formula & space group & system & method & remark & result \\
\hline
tetragonal TlYGe₂N₄ & I4̄, #82 & - & PET-MAD-S 1.6 (machine-learned potential) & - & volume 14.3 Å³/atom \\
YScH6O6 & P-6 & - & PBEsol & - & formation energy -1.98 eV/atom \\
t-HfO₂ & - & -2% axial strain in the [001] direction & PBEsol & - & mean transverse strain 0.232 % \\
monoclinic intermetallic Fe₇Co & P2/m, #10 & - & MACE-MPA-0 (machine-learned potential) & - & bulk modulus 212 GPa \\
cadmium tin oxide (CdSn₃O₄) & - & 2D sheet & PBEsol+U & - & hole mass (harmonic mean over directions) 3.915 m_e \\
tetragonal niobium chromium rhodium carbide (NbCr₃Rh₂C) & I4̄2d, #122 & - & PBE & - & lattice constant a 8.054 Å; lattice constant c 11.49 Å \\
rhombohedral K₄PBr & R3̄m, #166 & - & r²SCAN & - & formation energy -0.88 eV/atom \\
rhombohedral Ga₂CS & R3m, #160 & +2% axial strain in the [0001] direction & PBE & doubtful & mean electronic relative permittivity 8.030; long-wavelength refractive index (mean over directions) 2.834 \\